Computed values

[DFT-r2SCAN] wurtzite ZnO (P6₃mc), silver-zinc pair (Ag_Zn–Znᵢ), net charge +1 e: Bader charge of Zn (one atom 1.2 Å from the defect's centre) = 1.21 e, Bader charge of O (mean over 2 atoms 1.9 Å from the defect's centre) = -1.24 e, Bader charge of O (one atom 2.4 Å from the defect's centre) = -1.26 e, Bader charge of O (one atom 2.9 Å from the defect's centre) = -1.22 e, Bader charge of Zn (mean over 2 atoms 3.1 Å from the defect's centre) = 1.26 e, Bader charge of O (one atom 3.1 Å from the defect's centre) = -1.30 e